DFT results

[DFT (r2SCAN)] Rh9Fe2Cr (space group P4/mmm): electrons per atom (filled shells, Cr 3d) = 4.9, band centre from the Fermi level (filled shells, Cr 3d) = -2.33 eV, electrons per atom (filled shells, Fe 3d) = 6.4, band centre from the Fermi level (filled shells, Fe 3d) = -3.57 eV, electrons per atom (filled shells, Rh 4d) = 8.2, band centre from the Fermi level (filled shells, Rh 4d) = -2.92 eV
[r²SCAN+rVV10] TlH2Br3 (space group C2/c): electrons per atom (filled shells, Tl 6s) = 2.0, band centre from the valence band top (filled shells, Tl 6s) = -3.24 eV, electrons per atom (filled shells, Tl 6p) = 0.8, electrons per atom (filled shells, H 1s) = 0.6, band centre from the valence band top (filled shells, H 1s) = -4.93 eV, electrons per atom (filled shells, Br 4p) = 5.3
[DFT (r2SCAN)] CaYAgSe3 (space group Cmcm): electron mass (along a) = 0.42 m_e, electron mass (along c) = 1.4 m_e, electron mass (along b) = 1.7 m_e
[DFT (r2SCAN)] Zn2Mg9Ca3 (space group Immm): energy of formation = -0.04 eV per atom
[r²SCAN+rVV10 shifted to the HSE06 gap] NbKCs2Po4 (space group I-42m): calculated onset above band gap = 0.02 eV, onset of direct absorption at 10 per μm = 2.03 eV, direct absorption at 589 nm = 12 per μm, efficiency of an ideal solar cell 0.5 μm thick by direct absorption = 30.7 %
[r²SCAN shifted to the HSE06 gap] W2Sr5N7 (space group P-1): calculated onset above band gap = 0.11 eV, onset of direct absorption at 10 per μm = 3.65 eV, direct absorption at 589 nm = 0.00 per μm, efficiency of an ideal solar cell 0.5 μm thick by direct absorption = 15.9 %
[DFT (r2SCAN)] Sc3RhPd2Ga3 (space group P-62m): field gradient Vzz (Pd) = 16.4 ×10²¹ V/m², field gradient's asymmetry (Pd) = 0.00, quadrupole coupling size (Pd) = 261 MHz, highest NQR line (Pd) = 78.3 MHz, field gradient Vzz (Ga) = 5.23 ×10²¹ V/m², field gradient's asymmetry (Ga) = 0.16
[DFT (r2SCAN)] MgBa3GeN4 (space group Pnna): electrons per atom (filled shells, N 2p) = 4.6, band centre from the valence band top (filled shells, N 2p) = -1.59 eV
[DFT (r2SCAN)] In2Cu2PtPdZr2 (space group P-4m2): electrons per atom (filled shells, Cu 3d) = 9.7, band centre from the Fermi level (filled shells, Cu 3d) = -3.12 eV, electrons per atom (filled shells, In 5s) = 1.1, band centre from the Fermi level (filled shells, In 5s) = -6.53 eV, electrons per atom (filled shells, In 5p) = 2.6, band centre from the Fermi level (filled shells, In 5p) = -3.13 eV
[DFT (r2SCAN)] Ba3Bi2O6 (space group I4/mmm): mean Bader charge (Ba) = 1.56 e, mean Bader charge (Bi) = 1.74 e, mean Bader charge (O) = -1.36 e
[r²SCAN+rVV10] PuCeTl2Se4 (space group P2/m): volume = 30.4 Å³ per atom
[DFT (r2SCAN)] Zr7S12 (space group P-1): elastic constant (C24) = 2.1 GPa, elastic constant (C25) = -0.1 GPa, elastic constant (C26) = -0.5 GPa, elastic constant (C34) = 0.1 GPa, elastic constant (C35) = 0.1 GPa, elastic constant (C36) = -0.5 GPa
[r²SCAN+rVV10 shifted to the HSE06 gap] C5H4BrNO3 (space group Pna2_1): onset of direct absorption at 1 per μm = 3.30 eV, calculated onset above band gap = 0.01 eV, onset of direct absorption at 10 per μm = 3.33 eV, direct absorption at 589 nm = 0.00 per μm, efficiency of an ideal solar cell 0.5 μm thick by direct absorption = 2.2 %
[DFT (r2SCAN)] AgIrSr2C (space group P4/mmm): nearest neighbours (Ir–C) = 1.92 Å, nearest neighbours (Sr–C) = 2.76 Å, nearest neighbours (Sr–Ag) = 3.36 Å
[DFT (r2SCAN)] Pd15YSb4 (space group P4/mmm): states at the Fermi level = 0.51 per eV per atom
[DFT (r2SCAN)] RbSrInO3 (space group Cmcm): mean Bader basin volume (Rb) = 27.1 Å³, mean Bader basin volume (Sr) = 17.8 Å³, mean Bader basin volume (In) = 13.9 Å³, mean Bader basin volume (O) = 17.9 Å³